| crystal | symmetry | case | method | remark | result |
|---|---|---|---|---|---|
| Ta2O5(110) | Cmmm | d_slab = 14.9 Å | r2SCAN | doubtful: it includes the strain energy of another functional's geometry | surface formation energy 0.79 J m-2 |
| GaCuSSe(11-20) | P3m1 | d_slab = 7.9 Å | PBE | - | E_vac − E_VBM 5.03 eV |